DFT results

When SiO2 (space group No. 12) is calculated with r2SCAN meta-GGA, the C46 is 0.1 GPa.